Computed values

initially bare monoclinic HfO2(-111), after adsorbing 5.3 HBr per nm² (1.31 nm² cell) was studied in r²SCAN+rVV10 (remark: a rebuilt layer, which a real surface needn't reach; from a provisional projection), where its average ICOHP of the Br-Hf bonds for added Br coordinated to 1 Hf equals -3.78 eV and its ⟨ICOBI⟩(Br–Hf), added Br, CN_Hf = 1 equals 0.66.